Simulation summary

When Cs3Zr2Cl9 (P6_3/mmc) is calculated with r2SCAN+rVV10, the ρ_calc is 3.57 g/cc, the energy relative to competing phases is 7 meV/atom and the E_coh is 4.18 eV atom⁻¹.

We ran DFT (PBE) on FeZr2O5 (Cmcm) and found that its ρ_calc is 4.76 g/cc, its energy relative to competing phases is 123 meV/atom and its E_coh is 6.83 eV atom⁻¹.

When Mg2VWO6 (P1) is calculated with r2SCAN+U, the ρ_calc is 5.99 g/cc and the energy relative to competing phases is 63 meV/atom.

We ran DFT (PBE) on Nb9Rh (P4/mmm) and found that its ρ_calc is 8.81 g/cc, its energy relative to competing phases is 29 meV/atom, its E_coh is 6.96 eV atom⁻¹ and its N(EF) is 1.14 per eV per atom.